{"formula": "monoclinic ZrO₂", "case": "Si_Zr–Oᵢ complex, charge +1, spin 1/2, about C1 symmetry, nucleus: Zr with 7 O at 2.06 to 2.25 Å, 3.01 Å from the atom with the most spin", "xc": "DD-PBE0 on HSE06 geometries", "remark": "the isotropic part is numerically unsure by about 3 MHz; the isotropic part lacks core polarization", "isotropic ⁹¹Zr hyperfine coupling a [MHz]": -6.89}
{"formula": "h-BN", "sg": "P6₃/mmc", "case": "C_B–Mg_B complex, at the measured lattice, charge -1, spin 1/2, about C1 symmetry, nucleus: B with 3 N at 1.40 to 1.49 Å, 2.46 Å from the atom with the most spin", "xc": "r²SCAN on HSE06 geometries", "remark": "this charge is never the stable one; in a test radical the isotropic part was over 25% off the all-electron value", "isotropic ¹¹B hyperfine coupling a [MHz]": 16.8, "axial ¹¹B hyperfine coupling b (A∥ = a + 2b) [MHz]": 7.79}
{"formula": "interstitial fluorine near the interface between amorphous Al₂O₃ and the underlying amorphous InGaZnO₄", "case": "6.3 Å into amorphous InGaZnO₄ from interface 2, bonded to 2 In at charge +1 and to 2 In + 1 Zn at charge -1", "xc": "r2SCAN", "remark": "one site in one model; a metastable level in HSE06; involves a charge at which the stack's own anions bond to each other; the same calculation in HSE06 missed its lab check", "transition level above valence band of amorphous InGaZnO4 (+1/0) [eV]": 0.81}
{"formula": "a 5-atom Zn cluster on bare NiAl(110)", "case": "lowest form found, unreacted with the surface", "xc": "RPBE", "remark": "the same calculation in r2SCAN+rVV10 missed its lab check; a larger cell may hold a lower, longer shape; the flat form isn't level", "energy to detach one atom as an isolated adatom [eV]": 0.41}
{"formula": "a-In–Ga–Zn–O with cation ratio In:Ga:Zn = 2:3:1", "case": "O atom (neighbours Ga at 1.85 Å (which has 3 O), Ga at 1.92 Å (5 O), In at 2.30 Å (5 O); 2.5 Å from the defect) at an O vacancy with one H 2.3 Å away (charge 0; as H on metal; the missing O was bonded to 2 In and 1 Ga; the metals nearest to the vacant site are Ga at 1.7 Å, In at 1.8 Å, In at 2.5 Å, Ga at 2.9 Å and Zn at 3.1 Å)", "xc": "HSE06 on r²SCAN geometries", "remark": "a learned potential made the glass; this form is never the stable one in HSE06", "net s spin on the atom (in its PAW sphere) [electrons]": 0.004, "net p spin on the atom (in its PAW sphere) [electrons]": 0.030}
{"formula": "pristine AlN(101̄0)", "case": "surface Al atom (bonded to 3 N, and to N of the adsorbate; level with the adsorbate-free surface's top heavy atom; one of 2 alike) beside adsorbed HfCp(NMe2)3 (with a ligand detached from its metal), θ = 0.59 nm⁻²", "xc": "r²SCAN on r²SCAN+rVV10 geometries", "remark": "partly dissociated, with a bond stretched by over 18%; at best metastable, as a reacted form is lower", "Bader charge of Al (ground state) [e]": 2.40, "Bader charge of Al (with the core hole, counting its charge) [e]": 2.67}
{"formula": "Al(C₂H₅)₃ on the Al/Ir-terminated (110) surface of IrAl at an initial F coverage of 9.8 atoms nm⁻²", "case": "cell cross-section 1.02 nm^2", "xc": "r²SCAN+rVV10//rev-vdW-DF2", "remark": "the same calculation in rev-vdW-DF2 missed its lab check on clean surfaces; the surface itself rearranges; an adsorbed state may be short-lived; it may split as it lands; the layer has a lower arrangement that the search missed; the search may have missed a lower arrangement of the layer; may include a further rebuilding of the surface", "adsorption energy (negative if bound) [eV]": -3.12}
{"formula": "hydroxylated m-HfO₂(001), 7.6 bridging OH groups per nm²", "case": "ordered monolayer of the aminosilane C8H21NSi (O-H* + R-SiMe2(NMe2) → O-SiMe2R* + HNMe2, R = butyl), surface density 2.53 molecules per nm², 2 in each cell", "xc": "rev-vdW-DF2", "remark": "this kind of calculation missed its lab check; such tilts were far too large", "mean tilt of the tails from the surface normal [degrees]": 29.5}
{"formula": "Al₃Zr", "sg": "I4/mmm", "case": "D0_23, relaxed tension along [110]", "xc": "r2SCAN", "strain energy (at 15% tensile strain) [meV/atom]": 183.2, "strain energy (at 17.5% tensile strain) [meV/atom]": 229.7, "strain energy (at 20% tensile strain) [meV/atom]": 275.8}
{"formula": "Ni3Al", "sg": "Pm-3m", "case": "L12 structure, in shear on (111) along [-1-12], other stresses relaxed", "xc": "r2SCAN", "remark": "the same calculation in PBEsol missed its lab check; in PBEsol an instability sets in before the peak", "ideal shear strength (first peak of the true stress) [GPa]": 19.2}
{"formula": "OH-terminated α-cristobalite SiO₂(101) with 4.9 single Si-OH groups per nm²", "case": "band of the symmetric Mo-Cl stretch of Cl bonded to Mo (one mode per cell) at the reacting site before the step O-MoCl4* + SiH4 → O-MoHCl3* + SiH3Cl (earlier: MoCl5 binds at O-H and loses Cl as HCl), supercell cross-section 1.6 nm²", "xc": "rev-vdW-DF2", "remark": "such values missed their lab check in r2SCAN+rVV10", "harmonic wavenumber [cm-1]": 391}
{"formula": "amorphous InGaZnO₄ generated with a cooling rate of 270 K/ps", "case": "H atom (neighbours Ga at 1.59 Å (which has 4 O), Ga at 1.74 Å (3 O); nearest O at 2.39 and 2.49 Å) at an O vacancy holding one H (charge 0; as H on metal; the missing O was bonded to 1 In and 2 Ga; nearest metals Ga at 1.7 Å, Ga at 1.7 Å, Zn at 2.9 Å, In at 3.4 Å and Zn at 3.5 Å)", "xc": "LAK on r²SCAN geometries", "remark": "a learned potential made the glass; this form is never the stable one in HSE06", "net s spin on the atom (in its PAW sphere) [electrons]": 0.001}
{"formula": "CHCHC(ads) → CHC(ads) + CH(ads) on O-covered Ir(211), initial O coverage 5.5 atoms nm⁻²", "case": "cell cross-section 1.09 nm^2", "xc": "r²SCAN+rVV10//rev-vdW-DF2", "remark": "the same calculation in rev-vdW-DF2 missed its lab check on clean surfaces' barriers", "activation barrier from the adsorbed reactant [eV]": 1.42, "reverse activation barrier from the separately adsorbed products [eV]": 1.67, "energy of the transition state less that on the clean surface, both relative to the gas [eV]": 0.79}
{"formula": "rock salt Al0.67Sc0.33N with Zn on 2.08% of the cation sites and Ti on 2.08% of the cation sites", "case": "stress-free, one quasi-random Al30Sc16TiZnN48 cell", "xc": "HSE06 on r²SCAN+rVV10 geometries", "remark": "the same calculation in r2SCAN+rVV10 missed its lab check", "energy relative to the wurtzite phase [meV per formula unit]": 109.0}
{"formula": "fourth intermediate in the aqueous cleavage of the Si-P bond of SiF3-PH2 (a cluster model of phosphorus-doped silicon) by water", "case": "3 further explicit waters, in pure water, associative path; at this point: adduct", "xc": "B3LYP-D4/C-PCM", "Si-P distance (bond to the leaving group) [Å]": 2.621}
{"formula": "the reaction Ni(CH2CHCH2)(Cp)* → Ni(CH2CHCH2)* + (Cp)* on Ni-terminated δ-Ni2Si(100) (axes b < a < c) precovered with 22.9 Ni per nm²", "case": "1.05 nm² cell", "xc": "RPBE//rev-vdW-DF2", "remark": "an adsorbate's ring lies on the surface, and has nearly left its metal; an adsorbed state may be short-lived; the program warned about an electronic state", "activation barrier from the adsorbed reactant [eV]": 0.22}
{"formula": "GaAs", "case": "Mg_Ga–Te_As complex, charge 0, atom: As with 3 Ga at 2.42 to 2.43 Å and 1 Mg at 2.51 Å, 2.5 Å from the defect", "xc": "HSE06 ΔSCF on r²SCAN geometries", "remark": "such values missed their lab check; one k-point can split like atoms by about 0.3 eV", "core-level As 3d binding-energy shift (relative to the perfect crystal) [eV]": -0.44}
{"formula": "an antiparallel bilayer of CdI2-type ZnBr2 sliding from AbC AcB to AbC BaC stacking", "case": "sites lettered from the bottom, anions in capitals", "xc": "LDA", "remark": "not checked against measurements", "lattice constant (fixed at the lone layer's) [Å]": 3.654, "change in the electrostatic potential step (vacuum above minus below) [mV]": -14.4, "switchable 2D polarization (half the magnitude of the change in the vertical dipole per area) [pC/m]": 0.064, "sliding barrier [meV per unit cell]": 10.33, "sliding barrier per area [meV/Å²]": 0.893, "peak interlayer shear stress [MPa]": 215}
{"formula": "RuAl(110)/Pca2_1-Hf₀.₅Zr₀.₅O₂(001)/RuAl(110) heterostructure under short-circuit boundary conditions", "case": "8 cation planes thick, ordered alloy, CsCl-type RuAl strained to fit the film, abrupt single-domain model, polarization counted from cubic fluorite, with 1/2 O added and 1/2 H added for each outermost cation at its top interface, polarized toward the top interface", "xc": "r²SCAN+rVV10", "remark": "not checked against measurements", "out-of-plane polarization in the film's middle as a share of the bulk's [%]": 103}
{"formula": "inward diffusion of S at the Al-terminated γ-TiAl(110) surface", "case": "indices of the four-atom cell, 1.5 S atoms/nm², from its most stable site up to 2.15 Å deep to that 2.15 to 5 Å deep", "xc": "RPBE + harmonic transition-state theory on rescaled rev-vdW-DF2 geometries and vibrations", "remark": "not checked against measurements; metastable, as a structure with a displaced host atom lies lower", "log10 of the rate constant in s⁻¹ (200 °C)": -11.3, "log10 of the rate constant in s⁻¹ (300 °C)": -7.0, "log10 of the rate constant in s⁻¹ (400 °C)": -4.0}
{"formula": "β-Si₃N₄(0001) with surface group densities of 6.0 nm⁻² for OH and 6.0 nm⁻² for NH", "case": "etch step (*N)2SiF2 + HCl(g) → (*N)SiClF2 + *NH (HCl breaking the Si-N back bond; once the site has reacted with 1 HF; the site also has a dative bond to *NH2), supercell cross-section 1.50 nm²", "xc": "RPBE//r²SCAN+rVV10", "remark": "not checked against measurements; other bonds change too; the surface is metastable, as it has a lower form", "reaction energy (from the separated reactants to the product, at the best site found) [eV]": -1.22}
{"formula": "fluorite CaF₂", "case": "La_Ca–V_Ca complex, lowest-energy configuration for each charge state", "xc": "r2SCAN", "remark": "not checked against measurements", "relaxation volume (charge -1, Fermi level at the valence band top) [Å³]": 20.2, "relaxation volume (charge -1, Fermi level at the conduction band bottom) [Å³]": 9.5, "slope of the formation energy with tensile biaxial strain in the (001) plane (charge -1, Fermi level at the valence band top, minimum over orientations) [meV/%]": -171, "slope of the formation energy with tensile biaxial strain in the (001) plane (charge -1, Fermi level at the valence band top, maximum over orientations) [meV/%]": -145, "slope of the formation energy with tensile strain under uniaxial stress along [110] (charge -1, Fermi level at the valence band top, minimum over orientations) [meV/%]": -46, "slope of the formation energy with tensile strain under uniaxial stress along [110] (charge -1, Fermi level at the valence band top, maximum over orientations) [meV/%]": -30}
{"formula": "the reaction Sc(Me-amd)Cp2* → Sc(Me-amd)(Cp)* + (Cp)* on Al/Sc-terminated Al3Sc(111) precovered with 3.4 C2H5 per nm²", "case": "2.03 nm² cell, Me-amd: N,N'-dimethylacetamidinate", "xc": "r²SCAN+rVV10//rev-vdW-DF2", "remark": "the same calculation in rev-vdW-DF2 missed its lab check on clean surfaces' barriers; any barrier to entering the layer is left out", "energy of the transition state relative to the gas-phase reactant [eV]": 0.30}
{"formula": "CHNC(CH₃)NCH adsorbed on the Al/Ru termination of RuAl(110)", "xc": "rev-vdW-DF2", "remark": "this method missed its lab check; some starts fell apart, so it may be short-lived", "formation energy (against CH4(g), NH3(g) and H2(g)) [eV]": 4.07}
{"formula": "polar orthorhombic (Pca21) Hf₀.₅Zr₀.₅O₂ with Ca on 3.12% of the cation sites and W on 3.12% of the cation sites", "case": "fully relaxed at zero stress, one Hf₁₅Zr₁₅CaWO₆₄ special quasirandom structure, uniform switching path that exchanges the polar and spacer layers", "xc": "r²SCAN+rVV10", "remark": "this method missed its lab check; real films switch at far lower fields", "intrinsic coercive field from the path's steepest slope (forward) [MV/cm]": 12.4, "intrinsic coercive field from the path's steepest slope (backward) [MV/cm]": 10.6}
{"formula": "a-In–Ga–Zn–O with cation ratio In:Ga:Zn = 3:2:1", "case": "O atom (of a hydroxyl; neighbours Ga at 2.05 Å (which has 5 O), In at 2.25 Å (3 O), In at 2.28 Å (6 O); H at 1.021 Å; 1.02 Å from the defect) at interstitial H (charge -1; as a hydroxyl; nearest metals Ga at 2.3 Å, Ga at 2.5 Å, In at 2.6 Å, In at 3.1 Å and In at 3.2 Å)", "xc": "HSE06 on r²SCAN geometries", "remark": "such values missed their lab check; a learned potential made the glass; metals trap two of the electrons, and in HSE06 such forms are almost never as stable as charge +1; includes a lasting rearrangement of the glass; the sign means little, as η is near 1", "quadrupole coupling C_Q of ¹⁷O [MHz]": -5.22, "field-gradient asymmetry η": 0.93}
{"formula": "the aqueous cleavage of the Ge-Si bond of GeH2(OH)-SiH3 (a cluster model of SiGe) by OH⁻ with N(CH3)4⁺", "case": "3 further explicit waters, etchant at 1 mol/L, its parts already together, associative path", "xc": "LC-ωPBE-D3(BJ)/SMD//B3LYP-D4", "remark": "this method missed its lab check; the change with temperature is unreliable; ωB97M-V's barriers for Ge and SiGe are far above those from measured etch rates", "log10 of the Eyring rate per bond in s⁻¹ (80 °C, 1 mol/L of preassociated etchant)": -3.2}
{"formula": "pristine Co(0001)", "case": "ordered monolayer of the phosphonic acid C18H39O3P (R-PO(OH)2 → RPO3* + H2, R = octadecyl), surface density 3.81 molecules per nm², 1 in each cell", "xc": "rev-vdW-DF2", "remark": "not checked against measurements", "reaction energy per molecule (from the uncoated surface and the gas, negative if favourable) [eV]": -2.32, "reaction energy per area (from the uncoated surface and the gas, negative if favourable) [eV/nm²]": -8.8, "work function of the uncoated surface [eV]": 5.23}
{"formula": "a-In–Ga–Zn–O with cation ratio In:Ga:Zn = 1:4:1", "case": "Zn atom (neighbours O at 1.88, 1.97, 1.98 and 2.10 Å; nearest metal Ga at 2.86 Å), defect-free quenched configuration #3", "xc": "LAK ΔSCF on r²SCAN geometries", "remark": "not checked against measurements; a learned potential made the glass", "core-level Zn 2p binding-energy shift (relative to its element's mean in the defect-free film) [eV]": -0.13}
{"formula": "Fe(001)/P4mm-PbTiO₃(001)/Fe(001) junction in short circuit", "case": "tFE = 17 cation layers, PbO-terminated, BCC Fe strained to the ferroelectric's lattice, sharp interfaces, single domain", "xc": "RPBE on r²SCAN+rVV10 geometries", "remark": "not checked against measurements; carriers spilled into the film in r2SCAN+rVV10, so barriers and fields reflect a pinned band edge, not the interface", "out-of-plane electric field in the film (negative if it opposes the polarization) [MV/cm]": -2.0}
{"formula": "an extra Ag atom in amorphous silicon oxycarbide with 9% C and no H", "case": "charge 0, mean over cells", "xc": "r2SCAN", "remark": "the glass is a bond-switching model", "Bader charge of Ag (at the start of migration) [e]": 0.28, "net spin moment (at the start of migration) [μB]": 1, "distance from Ag to its nearest atom (at the start of migration) [Å]": 2.79, "strain energy of the glass (at the start of migration) [eV]": 1.03}
{"formula": "amorphous In-Ga-Zn oxide (In:Ga:Zn = 1:3:6)", "case": "Zn atom (with a share of the trapped electrons; neighbours O at 1.85, 1.85 and 1.99 Å; nearest metal Ga at 2.83 Å; 2.65 Å from the defect) at an O vacancy (charge 0; the missing O was bonded to 4 Zn; nearest metals Zn at 1.6 Å, Zn at 1.8 Å, Zn at 1.9 Å, Zn at 2.6 Å and Ga at 3.5 Å)", "xc": "r2SCAN", "remark": "not checked against measurements; a learned potential made the glass; with the core hole its sign may differ", "initial-state Zn 1s binding-energy shift (relative to its element's mean in the defect-free film) [eV]": 0.71, "initial-state Zn 1s binding-energy shift (relative to the same atom without the defect) [eV]": 0.65}